Computed values

Within PBEsol, the (001) surface of Hf2NbN3 (space group Immm) (19.0 Å film) is found to have a D(E) averaged from about 0.2 eV below to about 0.2 eV above EF of 0.406 states/eV per atom. The (010) facet of Ti3Cu2Al (space group Pmmn) (4.2 Å film) was studied in LDA, where its D(E) averaged from about 0.2 eV below to about 0.2 eV above EF equals 1.210 states/eV per atom. The (101) surface of RbAu4In2 (space group I4/mcm) (15.1 Å film) was studied in r2SCAN+SOC, where its D(E) averaged from about 0.2 eV below to about 0.2 eV above EF equals 0.327 states/eV per atom. Within LDA, CuSe (space group P4/nmm) is found to have a D(E) averaged from about 0.2 eV below to about 0.2 eV above EF of 0.671 states/eV per atom and a Fermi velocity averaged over the Fermi surface of 4.815 10⁵ m/s. The (010) facet of PtPdSi2 (space group Pmc2_1) (6.0 Å film) was studied in WC, where its D(E) averaged from about 0.2 eV below to about 0.2 eV above EF equals 0.471 states/eV per atom. Within PBEsol, AuCuSn2 (space group P-3m1) is found to have a D(E) averaged from about 0.2 eV below to about 0.2 eV above EF of 0.321 states/eV per atom, a Fermi velocity averaged over the Fermi surface of 11.36 10⁵ m/s, a Voigt–Reuss–Hill shear modulus of 32.00 GPa, a Young's modulus (Voigt–Reuss–Hill average) of 86.12 GPa, a C11 of 122.4 GPa and a C12 of 82.71 GPa. The (100) facet of FeB-type TiSi (6.5 Å film) was studied in PBEsol (remark: doubtful), where its D(E) averaged from about 0.2 eV below to about 0.2 eV above EF equals 0.565 states/eV per atom. Within r²SCAN, B33 ZrNi (space group Cmcm) is found to have a D(E) averaged from about 0.2 eV below to about 0.2 eV above EF of 0.564 states/eV per atom and a Fermi velocity averaged over the Fermi surface of 3.512 10⁵ m/s. The (10-10) facet of WAl5 (space group P6_322) (8.4 Å film) was studied in r²SCAN, where its D(E) averaged from about 0.2 eV below to about 0.2 eV above EF equals 0.444 states/eV per atom. Within PW91, the (001) surface of In (space group I4/mmm) (18.3 Å film) (remark: doubtful) is found to have a D(E) averaged from about 0.2 eV below to about 0.2 eV above EF of 0.587 states/eV per atom. Within PBE, CoPtGeSi (space group P2_1) is found to have a D(E) averaged from about 0.2 eV below to about 0.2 eV above EF of 0.539 states/eV per atom. The (110) facet of CoAl3 (space group P4/mmm) (3.9 Å film) was studied in PBEsol (remark: doubtful), where its D(E) averaged from about 0.2 eV below to about 0.2 eV above EF equals 1.075 states/eV per atom. Within PBE, ZnSiP2 (space group R3m) is found to have a D(E) averaged from about 0.2 eV below to about 0.2 eV above EF of 0.133 states/eV per atom. The (110) facet of Ta2W (space group P4/mmm) (6.9 Å film) was studied in PBE, where its D(E) averaged from about 0.2 eV below to about 0.2 eV above EF equals 1.174 states/eV per atom. A thin (11-20)-oriented layer of YGa2 (about 13 Å thick, with Pb for the outermost Ga) was studied in r²SCAN, where its D(E) averaged from about 0.2 eV below to about 0.2 eV above EF equals 0.415 states/eV per atom. Within PBEsol, the (110) facet of cubic ZrN (11.4 Å film) is found to have a D(E) averaged from about 0.2 eV below to about 0.2 eV above EF of 0.416 states/eV per atom.